reaction Ru(C2H5)Cp(CO)2(g) + 8 O2(g) → Ru(s) + 9 CO2(g) + 5 H2(g) by ωB97M-V with measured sublimation enthalpies (remark: this method missed its lab check) -> reaction enthalpy at 298 K -33.98 eV
the reaction MoH2Cp2(g) + 5 HCHO(g) → Mo(s) + 5 C2H2(g) + 5 CO(g) + 6 H2(g) by ωB97M(2) with measured sublimation enthalpies (remark: the same calculation in ωB97M-V missed its lab check) -> reaction enthalpy at 298 K 9.62 eV